First-principles data

Compound	Space group	Method	Lattice constant a [Å]	Lattice constant b [Å]	Lattice constant c [Å]	Density [g/cm³]	Mean distance to the nearest neighbour [Å]	Β of the conventional cell [°]
Ga3InO6	Cm	DFT-PBEsol	11.46	3.175	6.749	5.986	1.881	108.5